{"compound": "hexagonal Ti4P2IBr", "space_group": "P-6m2, No. 187", "system": "2/2 superlattice", "method": "revTPSS", "computed bandgap [eV]": 0.0}
{"compound": "HfTiNbN3", "space_group": "P3m1", "method": "GGA-PBE", "remark": "doubtful: it includes the strain energy of another functional's geometry", "formation energy per atom [eV atom⁻¹]": -1.4}
{"compound": "CuAl2S4", "system": "freestanding sheet, bilayer, 180° twist, S on top of S", "method": "PBEsol+D3(BJ)", "density of states N(E) averaged over approximately EF ± 0.2 eV [states/eV per atom]": 0.303, "adhesion energy between the two layers [J m-2]": 0.685}
{"compound": "monoclinic LaLuTa2O8", "space_group": "C2, No. 5", "system": "1/1 superlattice", "method": "SCAN", "orientationally averaged effective hole mass (harmonic average) [m0]": 1.918}
{"compound": "SnSSe", "system": "freestanding sheet, two monolayers in the same orientation, selenium above tin", "method": "PBEsol+D3", "remark": "doubtful", "conduction band minimum below the vacuum level [eV]": 5.8}
{"compound": "trigonal Tl2Ga2SSe3", "space_group": "P3m1, No. 156", "method": "PBE+D3(BJ)", "formation energy per atom [eV atom⁻¹]": -0.3}
{"compound": "trigonal EuSrAg2As2", "space_group": "P-3m1, No. 164", "method": "rSCAN", "net spin moment [μ_B/atom]": 1.2}
{"compound": "Bi2ScAlO6", "space_group": "R3", "system": "2 + 2 superlattice", "method": "GGA-PBEsol", "calculated density [g cm⁻³]": 7.922, "avg. NN distance rNN [Å]": 2.030, "lattice parameter along the a axis [Å]": 5.539, "cell length c [Å]": 27.73, "average distance from Al to its 6 nearest neighbors [Å]": 1.952, "average distance from Sc to its 6 nearest neighbors [Å]": 2.087}
{"compound": "NiPtFe2", "space_group": "P4/mmm", "system": "3 + 3 superlattice", "method": "RPBE", "density of states N(E) averaged over approximately EF ± 0.4 eV [states/eV per atom]": 0.804, "spin polarization near the Fermi level [%]": -52.42, "maximum atom-resolved spin moment [Bohr magnetons]": 2.865}
{"compound": "monoclinic SnGeSeS", "space_group": "Cm, No. 8", "system": "4/4 superlattice", "method": "GGA-PBEsol", "calculated density [g cm⁻³]": 5.357, "avg. NN distance rNN [Å]": 2.591, "lattice parameter along the a axis [Å]": 5.742, "cell length b [Å]": 5.695, "cell length c [Å]": 22.99, "interaxial angle β in the conventional cell [deg]": 94.05}
{"compound": "rhombohedral Hf3Zr3AlSn", "space_group": "R-3, No. 148", "system": "2/2 superlattice", "method": "GGA-PBEsol", "cell volume per atom [Å³ per atom]": 21}
{"compound": "CuAgGa2O4", "space_group": "P3m1", "system": "2 + 2 superlattice", "method": "DFT-LDA", "formation energy per atom [eV atom⁻¹]": -1.3}
{"compound": "CdBr2", "system": "freestanding sheet, two monolayers stacked with a 180° twist, bromine above deeper-lying bromine", "method": "GGA-PBEsol", "computed min. direct gap [eV]": 3.005}
{"compound": "tetragonal CoNiGe4", "space_group": "P4/mmm, No. 123", "method": "PET-OMat-S (machine-learned potential)", "formation energy per atom [eV atom⁻¹]": -0.2}
{"compound": "YGaSc4N6", "space_group": "P2/m", "system": "1 + 1 superlattice", "method": "GGA-PBE", "me* [m0]": 0.23}
{"compound": "tetragonal La2ScAlO6", "space_group": "P4/mmm, No. 123", "system": "1/1 superlattice", "method": "r2SCAN meta-GGA", "cell volume per atom [Å³ per atom]": 12}
{"compound": "B2CTe", "system": "freestanding sheet", "method": "rev-vdW-DF2", "remark": "doubtful", "work function [eV]": 3.2}
{"compound": "InSe", "system": "freestanding sheet, double layer, 180° relative rotation, Se facing a hollow of the other layer", "method": "MACE-MPA-0+D3(BJ) (machine-learned potential)", "adhesion energy between the two layers [J m-2]": 0.282}
{"compound": "NbMo3", "space_group": "R-3m", "method": "r2SCAN meta-GGA", "lattice parameter along the a axis [Å]": 9.006, "cell length c [Å]": 2.762, "calculated density [g cm⁻³]": 9.779, "avg. NN distance rNN [Å]": 2.758, "average distance from Mo to its 8 nearest neighbors [Å]": 2.759}
{"compound": "InGaS2", "system": "freestanding sheet, double layer, 180° relative rotation, S facing a hollow of the other layer", "method": "SCAN", "computed bandgap [eV]": 1.7}
{"compound": "In4AsPSb2", "space_group": "P-42m", "system": "1 + 1 superlattice", "method": "SCAN", "remark": "doubtful: it includes the strain energy of another functional's geometry", "formation energy per atom [eV atom⁻¹]": -0.2}
{"compound": "chalcopyrite AgGaSe2", "measured": "band gap 1.8 eV", "method": "HSE06@PBE", "computed bandgap [eV]": 1.2}
{"compound": "WSSe", "system": "freestanding sheet, 180°-twisted bilayer, S-on-W stacking", "method": "PBE+D3(BJ)", "remark": "doubtful", "valence band maximum below the vacuum level [eV]": 4.3}
{"compound": "rhombohedral LaLu2AlO6", "space_group": "R3, No. 146", "method": "SevenNet-0 (machine-learned potential)", "cell volume per atom [Å³ per atom]": 13}